DFT results

bare Co(0001) surface, reaction [C2H5O]* + Hf(NMe2)4 → NMe2* + [C2H5O]Hf(NMe2)3 (Hf(NMe2)4 = tetrakis(dimethylamido)hafnium) at a full inhibitor layer of ethanol (bound by EtOH → C2H5O* + ½ H2; 5.4 per nm²), 1.47 nm² supercell by optB88-vdW//r2SCAN+rVV10 (remark: not checked against measurements; an unconfirmed saddle) => ETS relative to the separated reactants 1.35 eV, activation energy from the adsorbed state 2.20 eV
bare W(110), reaction [C5H4N]* + Mo(NtBu)2(NMe2)2 → NMe2* + [C5H4N]Mo(NtBu)2(NMe2)* (Mo(NtBu)2(NMe2)2 = bis(tert-butylimido)bis(dimethylamido)molybdenum) at a full inhibitor layer of pyridine (bound by pyridine → C5H4N* + ½ H2; 4.7 per nm²), 1.48 nm² cell by rev-vdW-DF2//r2SCAN+rVV10 (remark: not checked against measurements; from a constrained structure, not a true saddle) => ETS relative to the separated reactants 5.02 eV, activation energy from the adsorbed state 5.64 eV
α-quartz SiO2(0001) with a geminal silanol density of 9.7 nm⁻², etch step (*O)SiF3 + HCl(g) + H2O(g) → *OH + H2O(g) + SiClF3(g) (HCl breaking the last Si-O back bond, with H2O as the proton's relay; once the site has reacted with 1 HF), 1.44 nm² surface cell by HSE06-D3(BJ)//r2SCAN+rVV10 with a CCSD(T) cluster correction (remark: r2SCAN+rVV10 missed its lab check on barriers) => TS energy relative to isolated reactants 0.58 eV, Ea,rev (from adsorbed products) 1.05 eV
amorphous Si3N4, surface groups: 4.3 NH2/nm² + 4.3 NH/nm², reaction N-H* + Hf(NEtMe)4 → N-Hf(NEtMe)3* + HNEtMe (Hf(NEtMe)4 = tetrakis(ethylmethylamido)hafnium) at a full inhibitor layer of acetic acid (bound by AcOH + NH2* → C2H3O2* + NH3; 4.3 per nm²), less one molecule per cell,, 1.16 nm² supercell by ωB97M-V//r2SCAN+rVV10 (remark: not checked against measurements; its edge-sharing tetrahedra may be unusually reactive; one patch of a glass that a learned potential made; the slab has a lower form) => ETS relative to the separated reactants 0.02 eV, transition-state destabilization by the inhibitor (positive if raised), inhibited minus uninhibited surface at their respective best sites 0.83 eV, ΔE, separated reactants → adsorbed products -0.46 eV, overall reaction energy, separated reactants to separated products -0.15 eV
a-HfO2 (6.7 OH/nm²), reaction O-H* + Hf(NMe2)4 → O-Hf(NMe2)3* + HNMe2 (Hf(NMe2)4 = tetrakis(dimethylamido)hafnium) at a full inhibitor layer of trichloro(propyl)silane (bound by Si(nPr)Cl3 + H* → SiC3H7Cl2* + HCl; 2.5 per nm²), less one molecule per cell,, 1.19 nm² supercell by r2SCAN+rVV10 (remark: not checked against measurements; a surface atom is drawn up, over an unknown barrier; from a constrained structure, not a true saddle; one patch of a glass that a learned potential made; the top may be a constrained point on the way into the layer) => ETS relative to the separated reactants 0.20 eV, activation energy from the adsorbed state 1.15 eV, transition-state destabilization by the inhibitor (positive if raised), inhibited minus uninhibited surface at their respective best sites 2.25 eV
pristine (100) surface of TiN, reaction Hf(NMe2)4 → C8H23HfN4* + H* (by C-H scission, on the surface's metal atoms; Hf(NMe2)4 = tetrakis(dimethylamido)hafnium) at a full inhibitor layer of pyridine (bound by pyridine → C5H4N* + ½ H2; 4.5 per nm²), less one molecule per cell,, 1.78 nm² supercell by r2SCAN+rVV10 (remark: not checked against measurements; a higher saddle may lie on the way) => ETS relative to the separated reactants 1.66 eV, transition-state destabilization by the inhibitor (positive if raised), inhibited minus uninhibited surface at their respective best sites 3.72 eV
bare Mo(110) surface, reaction MoO2Cl2 → MoO2Cl2* (between the inhibitors) at a full inhibitor layer of 1-hexyne (bound by BuCCH → C6H9* + ½ H2; 5.9 per nm²), less one molecule per cell,, 1.54 nm² supercell by r2SCAN+rVV10 (remark: not checked against measurements; the top may be a constrained point on the way into the layer) => ETS relative to the separated reactants -0.10 eV, activation energy from the adsorbed state 0.54 eV
bare Ru(0001), reaction [C4H9S]* + MoCl5 → Cl* + [C4H9S]MoCl4 at a full inhibitor layer of butanethiol (bound by BuSH → C4H9S* + ½ H2; 5.7 per nm²), 1.57 nm² cell by rev-vdW-DF2//r2SCAN+rVV10 (remark: not checked against measurements; the top may be a constrained point on the way into the layer) => ETS relative to the separated reactants 1.26 eV
bare Cu(111) surface, reaction AlMe3 → AlMe2* + Me* (AlMe3 = trimethylaluminium) at a full inhibitor layer of acetic acid (bound by AcOH → C2H3O2* + ½ H2; 6.7 per nm²), 1.48 nm² supercell by optB88-vdW//r2SCAN+rVV10 (remark: not checked against measurements; from a constrained structure, not a true saddle; the inhibitors move aside, over an unknown barrier) => ETS relative to the separated reactants 0.10 eV, activation energy from the adsorbed state 0.58 eV, transition-state destabilization by the inhibitor (positive if raised), inhibited minus uninhibited surface at their respective best sites 0.65 eV
a-Al2O3 (7.2 OH/nm²), reaction O-H* + AlMe3 → O-AlMe2* + CH4 (AlMe3 = trimethylaluminium) at a full inhibitor layer of acetic acid (bound by AcOH + OH* → C2H3O2* + H2O; 5.4 per nm²), 1.11 nm² supercell by rev-vdW-DF2//r2SCAN+rVV10 (remark: not checked against measurements; from a constrained structure, not a true saddle; one patch of a glass that a learned potential made; the reference layer relaxed to a lower form; the slab has a lower form) => ETS relative to the separated reactants 0.27 eV, activation energy from the adsorbed state 1.40 eV, transition-state destabilization by the inhibitor (positive if raised), inhibited minus uninhibited surface at their respective best sites 1.58 eV
amorphous TiO2 with 4.1 OH per nm², reaction O-H* + Ti(NMe2)4 → O-Ti(NMe2)3* + HNMe2 (Ti(NMe2)4 = tetrakis(dimethylamido)titanium) at a full inhibitor layer of butanethiol (bound by BuSH + OH* → C4H9S* + H2O; 2.7 per nm²), less one molecule per cell,, 1.46 nm² cell by HSE06-D3(BJ)//r2SCAN+rVV10 (remark: not checked against measurements; one patch of a glass that a learned potential made) => ETS relative to the separated reactants -1.10 eV, activation energy from the adsorbed state 0.50 eV, ΔE, separated reactants → adsorbed products -2.07 eV, overall reaction energy, separated reactants to separated products -1.63 eV
porous organosilicate glass (SiCOH) with two methyl groups to three Si (modelled as Si27C18O45H54), reaction Si-CH3 + H2O → Si-OH + CH4 of one molecule with one Si-CH3 bond, at one 1.83 Å bond picked for a low transition state, with the attacked Si bonded to 3 O and 1 C, and the leaving C to 3 H and 1 Si at angles of 110°, 110° and 112° to the bond by rev-vdW-DF2 on r2SCAN+rVV10 geometries (remark: barely checked against measurements; the glass is a bond-switching model; probably about 0.2 eV too low, to judge by coupled cluster on molecules) => saddle-point energy (isolated molecule + pristine glass taken as zero) 1.60 eV, activation barrier ΔE‡ referenced to the molecule's most stable precursor state at the bond 1.94 eV